Relaxed structures from a DFT study of the reaction Y-O + NH3 → Y-NH2 + H-O of one molecule with one Y-O bond in amorphous Y2O3

They can include metastable forms, forms that only their symmetry keeps from distorting, and reference structures, such as a clean host or a free molecule. Many lattices were held, and may come from another functional. Learned potentials proposed many of the starting structures, and made any amorphous part.

A cell of the film with the gas or its products, at a minimum along the reaction's path (3 H, 1 N, 63 O and 42 Y atoms), relaxed in r2SCAN+rVV10:
109
Lattice="11.4473 -0.6291 -0.2426 -0.6372 11.466 -0.0217 -0.2428 -0.0227 11.6724" pbc="T T T"
O 9.401 6.13 -0.079
O 0.804 2.136 0.004
O 9.332 3.214 -0.01
Y 2.258 6.309 0.122
O 3.572 10.707 0.055
O 6.971 1.283 0.181
O 9.622 -0.124 0.501
Y 4.724 4.153 0.614
O 2.519 4.114 0.701
Y 1.53 9.95 0.826
O 8.076 8.731 0.942
Y 0.21 4.135 1.05
O 4.116 6.682 1.203
Y 8.44 4.804 1.31
Y 6.261 7.345 1.282
H 7.016 9.616 1.434
Y 5.248 0.678 1.538
Y 8.793 1.65 1.512
O 0.789 6.139 1.643
O -0.539 9.219 1.622
N 6.163 10.266 1.599
Y 2.414 1.958 1.698
O 6.381 5.26 1.913
H 5.496 9.623 2.056
Y 9.422 10.014 2.277
O 4.659 2.733 2.397
H 6.434 10.808 2.447
O 10.307 3.057 2.458
O 0.726 0.352 2.575
O 1.919 8.766 2.716
O 3.418 0.227 2.857
Y -0.13 7.524 2.972
O 7.752 3.069 3.116
O 1.505 3.26 3.079
O 9.213 5.982 3.058
O 5.666 8.113 3.218
Y 3.588 7.415 3.286
O 9.356 0.514 3.359
O 6.191 0.208 3.708
Y 5.793 4.116 3.767
Y -0.05 1.99 3.924
O 8.21 9.262 4.076
Y 1.11 10.511 4.061
Y 9.851 4.17 4.328
O 3.928 5.475 4.295
O -0.419 9.052 4.639
Y 7.756 1.437 4.721
O 0.421 6.126 4.706
Y 8.121 7.139 4.762
Y 4.38 0.894 4.867
Y 6.051 9.638 4.92
Y 2.004 4.429 4.957
O 6.631 5.55 5.199
O 3.945 8.343 5.286
O 0.403 0.484 5.391
O 5.823 2.574 5.546
O 0.04 3.476 5.583
O 2.929 2.396 5.789
Y 9.564 10.113 5.771
O 8.812 2.886 5.94
O 9.255 5.569 5.92
O 2.215 11.013 5.857
O 8.276 -0.29 6.156
Y 4.857 6.508 6.227
Y -0.308 7.38 6.413
O 6.619 8.07 6.408
O 4.859 10.969 6.369
O 9.405 8.108 6.478
O 2.969 5.093 6.902
Y 7.621 4.523 6.994
Y 3.267 9.49 7.014
Y 1.611 0.979 7.226
Y 4.351 3.185 7.316
Y 10.604 3.037 7.352
O 1.409 8.189 7.53
O 5.56 4.931 7.698
Y 7.004 0.212 7.89
O 0.014 5.657 7.93
O -0.618 11.07 8.048
Y 8.145 8.075 8.167
O 4.057 7.595 8.361
Y 2.123 6.247 8.461
O 5.881 1.954 8.646
O 3.026 2.07 8.677
O 8.886 3.621 8.655
O 0.285 2.277 8.797
O 7.713 6.104 8.752
O 2.493 10.545 8.868
Y 0.468 9.496 9.126
O 10.23 7.433 9.204
O 8.47 0.716 9.521
O 5.3 10.587 9.466
Y 5.588 6.001 9.598
Y 9.922 5.318 9.662
O 8.403 9.536 9.759
Y 4.303 0.737 9.883
Y 10.659 0.151 10.025
O 3.381 5.211 10.103
Y 7.495 2.671 10.151
Y 3.883 9.003 10.238
Y 1.86 3.211 10.254
O 0.46 5.069 10.586
O 5.651 7.903 10.85
O 1.799 8.323 10.848
O 6.273 4.406 10.966
O -0.201 10.502 10.964
Y 6.973 10.568 10.995
Y 9.514 8.24 11.232
O 3.707 2.031 11.539

A cell of the film with the gas or its products, at a minimum along the reaction's path (3 H, 1 N, 63 O and 42 Y atoms), relaxed in r2SCAN+rVV10:
109
Lattice="11.4473 -0.6291 -0.2426 -0.6372 11.466 -0.0217 -0.2428 -0.0227 11.6724" pbc="T T T"
O 9.21 6.196 -0.076
O 0.844 2.149 0.02
O 9.373 3.256 -0.009
O 3.539 10.728 0.043
O 7.014 1.268 0.218
Y 2.287 6.334 0.161
O 9.667 -0.079 0.512
Y 4.75 4.135 0.599
O 2.546 4.152 0.742
Y 1.551 9.94 0.836
O 8.045 8.868 0.978
Y 0.233 4.137 1.068
O 4.155 6.865 1.21
Y 6.351 7.341 1.315
H 5.008 9.54 1.301
Y 8.466 4.795 1.359
Y 5.256 0.737 1.528
Y 8.826 1.67 1.535
H 6.762 9.569 1.467
N 5.841 10.102 1.493
O 0.688 6.186 1.562
Y 2.42 1.966 1.731
O -0.54 9.24 1.67
O 6.377 5.228 1.886
Y 9.426 10.055 2.31
O 4.662 2.74 2.416
O 10.313 3.094 2.476
H 5.786 10.443 2.484
O 0.747 0.39 2.607
O 1.959 8.751 2.735
O 3.443 0.229 2.862
Y -0.093 7.544 3.011
O 7.74 3.056 3.116
O 1.51 3.286 3.095
O 9.224 6.005 3.074
Y 3.704 7.46 3.321
O 9.387 0.549 3.378
O 5.901 7.929 3.383
O 6.227 0.134 3.684
Y 5.803 4.121 3.775
Y -0.029 2.011 3.967
O 8.273 9.293 4.118
Y 1.128 10.524 4.07
O 3.934 5.506 4.3
Y 9.889 4.192 4.362
Y 7.771 1.433 4.728
O 0.434 6.126 4.719
O -0.361 9.054 4.691
Y 8.086 7.15 4.751
Y 4.411 0.876 4.874
Y 2.03 4.442 4.985
Y 6.112 9.636 4.965
O 6.636 5.523 5.23
O 4.01 8.387 5.3
O 0.431 0.495 5.423
O 5.842 2.554 5.531
O 0.072 3.497 5.615
O 2.961 2.394 5.796
Y 9.601 10.115 5.815
O 8.842 2.886 5.944
O 9.255 5.59 5.921
O 2.243 11.015 5.858
O 8.3 -0.287 6.178
Y 4.886 6.517 6.251
Y -0.3 7.391 6.433
O 4.887 10.978 6.392
O 6.645 8.067 6.47
O 9.428 8.116 6.521
O 2.992 5.101 6.927
Y 7.65 4.527 7.008
Y 3.282 9.499 7.029
Y 1.65 0.967 7.26
Y 4.384 3.178 7.322
Y 10.631 3.044 7.383
O 1.425 8.192 7.552
O 5.58 4.929 7.711
Y 7.034 0.189 7.923
O 0.022 5.669 7.942
O -0.594 11.081 8.088
Y 8.17 8.065 8.205
O 4.072 7.607 8.377
Y 2.127 6.253 8.491
O 5.911 1.938 8.652
O 3.054 2.095 8.695
O 8.913 3.619 8.678
O 0.318 2.285 8.821
O 7.746 6.081 8.759
O 2.487 10.579 8.851
Y 0.482 9.489 9.156
O 10.245 7.429 9.279
O 8.502 0.719 9.539
O 5.314 10.587 9.511
Y 5.626 5.991 9.616
Y 9.901 5.317 9.732
O 8.419 9.549 9.785
Y 4.31 0.729 9.889
Y 10.688 0.156 10.043
Y 7.524 2.661 10.156
O 3.406 5.243 10.151
Y 3.926 8.977 10.247
Y 1.879 3.232 10.269
O 0.49 5.08 10.585
O 1.824 8.323 10.843
O 6.256 4.351 10.931
O 5.704 7.89 10.857
O -0.185 10.502 10.993
Y 7.007 10.581 11.048
Y 9.504 8.271 11.277
O 3.739 2.041 11.559

A cell of the film after the reaction (3 H, 1 N, 63 O and 42 Y atoms), relaxed in r2SCAN+rVV10:
109
Lattice="11.4473 -0.6291 -0.2426 -0.6372 11.466 -0.0217 -0.2428 -0.0227 11.6724" pbc="T T T"
O 9.588 6.088 -0.146
O 6.655 1.268 -0.001
O 9.137 3.236 0.023
Y 2.126 6.446 0.052
O 3.469 0.52 0.212
O 9.624 -0.092 0.417
O 2.603 3.943 0.487
O 4.778 9.831 0.46
Y 4.706 4.545 0.647
Y 1.328 10.216 0.885
Y 0.196 4.148 1.087
Y 8.244 4.982 1.126
O 3.98 6.709 1.157
Y 5.936 7.806 1.208
O 8.185 8.091 1.289
O 10.818 8.621 1.35
Y 8.67 1.678 1.489
Y 5.328 0.297 1.686
Y 2.577 1.995 1.688
O 0.945 6.102 1.773
N 6.886 10.596 1.785
O 6.282 5.55 1.929
H 8.65 7.432 1.861
O 4.691 2.815 2.097
Y 9.288 10.05 2.229
H 6.247 9.947 2.256
O 10.292 2.967 2.421
O 0.778 0.286 2.514
H 7.9 -0.412 2.643
O 1.831 8.884 2.697
O 9.209 6.055 2.947
Y -0.108 7.576 2.949
O 7.698 3.132 3.034
O 1.513 3.302 3.02
O 3.451 0.298 3.077
O 5.432 8.393 3.214
Y 3.447 7.495 3.281
O 9.361 0.569 3.377
Y 5.751 4.158 3.682
O 6.144 0.224 3.824
Y -0.021 1.983 3.839
O 8.2 9.286 4.109
Y 1.113 10.536 4.146
Y 9.811 4.204 4.197
O 3.886 5.502 4.218
Y 7.731 1.481 4.702
O 0.4 6.171 4.691
O -0.416 9.038 4.676
Y 8.11 7.172 4.755
Y 1.959 4.471 4.903
Y 6.017 9.695 4.911
Y 4.36 0.896 4.997
O 6.609 5.582 5.115
O 3.775 8.323 5.32
O 0.381 0.515 5.378
O 5.782 2.651 5.519
O -0.011 3.507 5.476
O 2.862 2.425 5.848
O 8.768 2.957 5.844
Y 9.538 10.144 5.778
O 9.26 5.58 5.856
O 2.165 11.044 5.994
O 8.263 -0.22 6.163
Y 4.821 6.527 6.152
Y -0.342 7.428 6.406
O 6.566 8.076 6.375
O 4.835 10.954 6.405
O 9.336 8.131 6.49
O 2.954 5.114 6.845
Y 7.578 4.545 6.908
Y 3.272 9.503 7.075
Y 1.536 1.038 7.232
Y 10.532 3.083 7.225
Y 4.297 3.221 7.333
O 5.535 4.945 7.626
O 1.377 8.234 7.553
Y 6.968 0.241 7.891
O 0.02 5.65 7.937
O -0.642 11.08 8.029
Y 8.046 8.125 8.172
O 4.074 7.589 8.292
Y 2.152 6.306 8.377
O 5.815 1.987 8.612
O 8.83 3.617 8.584
O 0.17 2.32 8.69
O 7.718 6.109 8.679
O 2.997 2.145 8.831
O 2.527 10.54 9.005
Y 0.466 9.547 9.149
O 10.201 7.487 9.16
O 5.218 10.6 9.394
O 8.375 0.746 9.537
Y 9.893 5.351 9.544
Y 5.588 6.013 9.519
Y 4.295 0.745 9.945
O 8.241 9.508 9.865
Y 10.53 0.181 10.07
Y 7.419 2.699 10.108
Y 1.585 3.329 10.132
O 3.33 5.402 10.092
Y 3.927 8.952 10.238
O 0.36 5.142 10.653
O 5.813 7.833 10.668
O 1.769 8.475 10.908
O -0.348 10.515 10.94
O 6.247 4.467 10.99
Y 6.766 10.653 11.065
Y 9.492 8.23 11.163
O 0.418 2.205 11.596

A cell of the film after the gas was taken out (63 O and 42 Y atoms), relaxed in r2SCAN+rVV10:
105
Lattice="11.4473 -0.6291 -0.2426 -0.6372 11.466 -0.0217 -0.2428 -0.0227 11.6724" pbc="T T T"
O 9.203 6.209 -0.092
O 0.811 2.131 0.003
O 9.303 3.248 0.009
Y 2.22 6.304 0.118
O 3.709 10.616 0.134
O 6.977 1.088 0.249
O 9.674 -0.059 0.455
Y 4.702 4.195 0.646
O 2.503 4.122 0.714
Y 1.537 9.935 0.83
O 7.914 8.982 0.884
Y 0.197 4.111 1.054
O 4.095 6.684 1.167
Y 8.381 4.832 1.333
Y 6.257 7.491 1.255
O 10.838 8.602 1.403
Y 8.794 1.652 1.526
Y 5.265 0.637 1.643
O 0.678 6.157 1.579
Y 2.415 1.95 1.702
O 6.354 5.355 1.938
Y 9.334 10.047 2.257
O 4.668 2.723 2.395
O 10.316 3.029 2.48
O 0.725 0.359 2.585
O 1.876 8.759 2.71
O 3.406 0.222 2.883
Y -0.144 7.535 2.983
O 5.531 8.436 3.007
O 7.725 3.077 3.081
O 1.513 3.262 3.083
O 9.217 5.976 3.076
Y 3.604 7.484 3.246
O 9.362 0.52 3.36
O 6.223 0.168 3.608
Y 5.792 4.136 3.766
Y -0.04 1.985 3.936
O 8.23 9.218 4.076
Y 1.084 10.514 4.074
Y 9.888 4.169 4.329
O 3.947 5.513 4.271
Y 7.754 1.433 4.705
O 0.434 6.116 4.698
O -0.399 9.021 4.693
Y 8.174 7.127 4.824
Y 6.061 9.66 4.802
Y 4.386 0.879 4.873
Y 2.028 4.434 4.944
O 6.65 5.557 5.199
O 3.985 8.339 5.274
O 0.4 0.471 5.402
O 5.837 2.567 5.529
O 0.074 3.474 5.602
O 2.951 2.382 5.783
Y 9.573 10.098 5.795
O 8.831 2.877 5.919
O 9.287 5.545 5.946
O 2.22 11.005 5.865
O 8.3 -0.274 6.132
Y 4.868 6.51 6.232
O 4.882 10.979 6.321
Y -0.276 7.372 6.424
O 6.639 8.077 6.374
O 9.429 8.094 6.534
O 2.989 5.074 6.891
Y 7.627 4.496 6.985
Y 3.301 9.492 7.007
Y 1.61 0.987 7.231
Y 4.363 3.158 7.321
Y 10.618 3.054 7.363
O 1.434 8.188 7.54
O 5.569 4.902 7.697
Y 7.029 0.171 7.885
O 0.036 5.663 7.941
O -0.592 11.066 8.055
Y 8.112 8.062 8.175
O 4.078 7.566 8.337
Y 2.145 6.231 8.448
O 5.901 1.917 8.653
O 3.049 2.039 8.688
O 8.879 3.612 8.669
O 7.708 6.079 8.739
O 0.302 2.283 8.79
O 2.531 10.509 8.908
Y 0.472 9.48 9.139
O 10.224 7.43 9.27
O 8.485 0.722 9.507
O 5.322 10.548 9.453
Y 5.598 5.951 9.611
Y 9.878 5.322 9.715
O 8.415 9.561 9.724
Y 4.338 0.715 9.915
Y 10.666 0.156 10.036
Y 7.515 2.634 10.147
O 3.365 5.201 10.103
Y 3.891 8.972 10.226
Y 1.871 3.197 10.259
O 0.42 5.041 10.594
O 5.676 7.877 10.796
O 1.795 8.328 10.86
O 6.237 4.324 10.982
O -0.186 10.498 10.978
Y 6.998 10.532 11.018
Y 9.468 8.281 11.241
O 3.678 1.999 11.552

A cell of the film with the gas or its products, at a minimum along the reaction's path (3 H, 1 N, 63 O and 42 Y atoms), relaxed in r2SCAN+rVV10:
109
Lattice="11.4549 0.092 0.0889 0.0923 11.5717 -0.1249 0.0897 -0.1228 11.455" pbc="T T T"
O 1.158 9.757 0.059
O 5.108 1.904 0.235
Y 5.239 9.161 0.168
O 0.347 0.746 0.252
O 7.102 5.614 0.299
Y 3.039 6.048 0.364
Y 11.107 8.188 0.484
O 6.555 10.99 0.601
O 9.042 0.514 0.744
O 7.66 2.977 0.687
O 9.683 6.457 0.717
H 2.309 3.267 0.763
N 2.451 2.269 1.032
O 10.482 3.651 1
O 7.225 8.358 1.085
O 3.753 10.594 1.325
Y 5.669 3.857 1.365
O 1.217 6.977 1.543
O 4.17 7.691 1.478
H 3.312 2.279 1.606
Y 8.404 10.156 1.555
H 1.692 2.112 1.778
Y 5.161 0.508 2.132
Y 9.065 2.265 2.142
O 3.71 4.873 2.152
Y 0.175 11.462 2.239
Y 11.162 5.442 2.282
Y 7.79 6.63 2.308
Y 2.516 8.91 2.308
O 10.515 9.54 2.322
O 0.886 2.086 3.139
O 6.539 4.922 3.131
O 4.316 2.263 3.164
Y 4.635 6.454 3.43
O 1.635 10.526 3.436
O 7.24 1.757 3.476
O 9.781 6.706 3.467
O 9.868 0.683 3.65
Y 2.619 3.67 3.742
O 7.947 9.905 3.777
O 9.574 3.757 3.866
O 6.464 7.481 3.944
O 5.025 11.026 3.881
O 0.845 5.221 4.107
O 3.272 8.178 4.296
Y 9.902 8.826 4.459
Y 7.413 3.694 4.708
Y 5.955 9.34 4.83
Y 8.065 0.262 4.924
Y 10.989 2.227 4.865
O 3.627 5.309 4.937
Y 4.557 1.278 5.185
Y 10.339 5.501 5.42
Y 1.934 6.732 5.555
O 0.399 8.62 5.567
Y 1.938 10.233 5.568
O 2.91 2.757 5.713
O 0.442 0.453 6.036
O 5.854 2.89 6.005
O 9.323 7.394 6.026
O 6.446 11.525 6.247
O 9.169 10.276 6.301
O 8.458 4.747 6.413
O 8.857 1.76 6.5
O 3.178 0.258 6.596
O 11.326 3.49 6.566
Y 4.093 4.309 6.919
O 6.109 8.621 6.947
O 0.188 6.197 7.001
Y 7.637 6.744 7.245
Y 1.661 1.887 7.369
O 2.925 6.187 7.385
Y 10.284 0.179 7.536
O 3.001 9.189 7.477
Y 6.795 1.825 7.727
Y 10.657 8.218 7.669
O 5.683 5.757 7.766
Y 7.511 10.122 7.921
Y 9.687 3.561 8.006
Y 4.187 11.045 8.249
Y 4.479 7.558 8.272
O 2.463 3.624 8.416
O 8.62 8.347 8.51
O 5.201 3.073 8.618
O 11.524 10.169 8.575
O 11.159 1.689 8.936
Y 1.283 5.525 8.885
O 6.059 0.151 9.079
O 8.734 -0.003 9.213
O 8.328 5.705 9.181
O 2.717 0.923 9.417
O 7.906 2.938 9.352
Y 1.826 8.887 9.422
Y 6.367 4.726 9.584
O 0.169 7.436 9.614
O 10.83 4.35 9.677
O 6.088 7.966 9.85
O 2.938 7.037 9.911
Y 3.711 2.843 10.141
O 3.773 9.888 10.062
Y 10.525 11.096 10.448
Y 8.15 7.53 10.542
Y 0.411 2.671 10.712
Y 7.263 1.016 10.87
O 1.878 4.295 10.971
O 4.725 4.576 11.004
Y 9.058 4.465 11.101
O 9.526 9.264 11.15
Y 2.637 11.42 11.258

A cell of the film after the reaction (3 H, 1 N, 63 O and 42 Y atoms), relaxed in r2SCAN+rVV10:
109
Lattice="11.4549 0.092 0.0889 0.0923 11.5717 -0.1249 0.0897 -0.1228 11.455" pbc="T T T"
O 1.145 9.692 -0.062
Y 5.271 8.958 0.13
O 0.662 0.778 0.203
O 3.913 1.572 0.256
O 7.1 5.253 0.443
O 6.586 10.845 0.433
Y 2.89 5.832 0.457
Y 11.164 8.097 0.546
O 9.674 6.361 0.621
O 9.211 0.434 0.739
O 10.036 3.434 0.903
O 6.884 2.123 1.008
O 7.292 8.252 1.033
O 3.807 10.387 1.141
H 2.13 3.419 1.17
Y 5.516 3.788 1.539
O 4.204 7.533 1.463
N 1.23 3.674 1.578
Y 8.442 10.084 1.555
O 1.222 6.926 1.671
Y 5.103 0.527 1.843
H 0.951 2.816 2.109
Y 8.785 2.108 2.168
Y 10.892 5.135 2.189
Y 2.592 8.866 2.214
Y 0.283 11.528 2.182
O 3.745 4.897 2.265
Y 7.772 6.558 2.313
O 10.537 9.489 2.29
O 4.44 2.319 3.057
O 6.544 4.894 3.204
H 1.206 6.152 3.26
O 1.654 10.418 3.318
O 1.01 1.778 3.359
O 9.723 6.646 3.438
O 9.841 0.659 3.548
Y 4.663 6.457 3.478
O 5.25 11.081 3.648
Y 2.655 3.589 3.677
O 7.298 1.822 3.818
O 9.712 3.765 3.756
O 7.999 9.854 3.775
O 0.93 5.542 4.003
O 6.503 7.49 3.986
O 3.467 8.31 4.287
Y 9.937 8.758 4.392
Y 7.522 3.758 4.776
Y 5.844 9.366 4.762
Y 10.951 2.111 4.875
Y 8.152 0.177 4.975
Y 4.827 1.322 5.016
O 3.553 5.377 4.961
Y 10.471 5.519 5.425
Y 1.981 10.227 5.43
O 0.409 8.626 5.51
O 3.139 2.685 5.619
Y 2.107 6.955 5.74
O 0.523 0.396 6.023
O 5.956 3.008 6.048
O 9.379 7.349 6.028
O 3.396 0.101 6.314
O 9.284 10.237 6.309
O 6.423 0.051 6.358
O 11.448 3.551 6.393
O 8.648 4.69 6.481
O 9.03 1.69 6.551
Y 4.19 4.335 6.838
O 0.311 6.241 6.956
O 5.88 8.976 7.065
Y 1.9 1.765 7.219
Y 7.735 6.611 7.263
O 2.871 8.991 7.29
O 3.023 6.183 7.483
Y 10.45 0.105 7.594
O 5.726 5.873 7.638
Y 10.703 8.213 7.631
Y 6.861 1.975 7.773
Y 7.637 10.168 7.828
Y 4.413 10.859 7.943
Y 9.932 3.379 7.965
O 2.578 3.569 8.163
Y 4.499 7.596 8.303
O 8.594 8.313 8.474
O 0.175 10.006 8.505
O 5.379 3.289 8.697
Y 1.369 5.433 8.844
O 11.316 1.695 8.883
O 6.188 0.194 9.016
O 2.938 0.776 9.069
O 9.034 11.359 9.136
O 8.237 5.681 9.222
Y 1.867 8.749 9.391
O 8.173 2.724 9.475
O 0.173 7.357 9.587
O 10.863 4.355 9.657
Y 6.117 5.128 9.783
O 3.982 9.651 9.797
Y 3.696 2.8 9.957
O 2.961 6.919 10.022
O 6.088 7.458 9.97
Y 8.316 7.53 10.518
Y 10.775 10.973 10.518
O 1.993 4.16 10.605
Y 7.523 0.753 10.729
Y 0.386 2.727 10.861
Y 8.981 4.389 10.876
Y 2.86 11.357 10.99
O 4.642 4.405 11.153
O 9.618 9.207 11.161
